Simulation summary

[scalar-relativistic Hartree-Fock] two-atom system of uncharged Ge and Lu in free space, lowest electronic state found, relative to the separate atoms (remark: not checked against measurements): V(r = 2.4 Å) = -1.304 eV
[scalar-relativistic r²SCAN] two-atom system of uncharged Cr and Y in free space, lowest electronic state found, relative to the separate atoms (remark: not checked against measurements): V(r = 1.2 Å) = 41.64 eV, V(r = 1.3 Å) = 25.38 eV, V(r = 1.4 Å) = 15.20 eV, V(r = 1.5 Å) = 8.967 eV, V(r = 1.6 Å) = 4.873 eV, V(r = 1.8 Å) = 1.083 eV
[scalar-relativistic CCSD(T)] two-atom system of uncharged Zr and Cd in free space, lowest electronic state found, relative to the separate atoms (remark: not checked against measurements): V(r = 2.8 Å) = 0.057 eV
[scalar-relativistic PBE0] two-atom system of uncharged Zn and As in free space, lowest electronic state found, relative to the separate atoms (remark: not checked against measurements): V(r = 0.25 Å) = 10089.4 eV, V(r = 0.3 Å) = 6659.8 eV, V(r = 0.35 Å) = 4398.5 eV, V(r = 0.4 Å) = 3003.4 eV, V(r = 0.45 Å) = 2137.9 eV, V(r = 0.5 Å) = 1564.9 eV
[scalar-relativistic LDA] an isolated pair of neutral K and Sn atoms, lowest electronic state found, relative to the separate atoms (remark: not checked against measurements): V(r = 0.6 Å) = 982.7 eV, V(r = 0.7 Å) = 577.8 eV, V(r = 0.8 Å) = 355.1 eV, V(r = 0.9 Å) = 229.9 eV, V(r = 1 Å) = 154.1 eV, V(r = 1.1 Å) = 105.4 eV
[scalar-relativistic MP2] two-atom system of uncharged Y and Ag in free space, lowest electronic state found, relative to the separate atoms (remark: not checked against measurements): V(r = 0.3 Å) = 10859.9 eV, V(r = 0.4 Å) = 5218.6 eV, V(r = 0.45 Å) = 3673.4 eV, V(r = 0.5 Å) = 2667.5 eV, V(r = 0.6 Å) = 1522.2 eV, V(r = 0.7 Å) = 913.9 eV
[scalar-relativistic Hartree-Fock] an isolated pair of neutral Y and Os atoms, lowest electronic state found, relative to the separate atoms (remark: not checked against measurements): V(r = 0.8 Å) = 623.5 eV, V(r = 0.9 Å) = 376.9 eV, V(r = 1 Å) = 229.4 eV
[scalar-relativistic CCSD(T)] an isolated pair of neutral Ca and Lu atoms, lowest electronic state found, relative to the separate atoms (remark: not checked against measurements): V(r = 1 Å) = 140.5 eV, V(r = 1.1 Å) = 92.43 eV, V(r = 1.2 Å) = 62.64 eV, V(r = 1.3 Å) = 43.46 eV, V(r = 1.4 Å) = 30.35 eV, V(r = 1.5 Å) = 21.43 eV
[scalar-relativistic Hartree-Fock] an isolated pair of neutral Al and Sc atoms, lowest electronic state found, relative to the separate atoms (remark: not checked against measurements): V(r = 0.15 Å) = 9688.6 eV, V(r = 0.2 Å) = 5554.0 eV, V(r = 0.25 Å) = 3497.7 eV, V(r = 0.3 Å) = 2387.2 eV, V(r = 0.35 Å) = 1706.6 eV, V(r = 0.4 Å) = 1201.6 eV
[scalar-relativistic PBE0] two-atom system of uncharged Ga and Ge in free space, lowest electronic state found, relative to the separate atoms (remark: not checked against measurements): V(r = 1.2 Å) = 39.94 eV, V(r = 1.3 Å) = 25.34 eV, V(r = 1.4 Å) = 15.95 eV, V(r = 1.5 Å) = 9.777 eV, V(r = 1.6 Å) = 5.683 eV, V(r = 1.8 Å) = 1.188 eV
[scalar-relativistic ωB97M-V] two-atom system of uncharged He and Te in free space, lowest electronic state found, relative to the separate atoms (remark: not checked against measurements): V(r = 2.4 Å) = 0.321 eV, V(r = 2.6 Å) = 0.162 eV, V(r = 2.8 Å) = 0.079 eV, V(r = 3 Å) = 0.037 eV
[scalar-relativistic CCSD(T)] two-atom system of uncharged Ti and Os in free space, lowest electronic state found, relative to the separate atoms (remark: not checked against measurements; lacks spin-orbit coupling, which matters here): V(r = 1 Å) = 126.8 eV, V(r = 1.1 Å) = 73.61 eV, V(r = 1.2 Å) = 41.16 eV, V(r = 1.3 Å) = 21.22 eV, V(r = 1.4 Å) = 9.165 eV, V(r = 1.5 Å) = 2.116 eV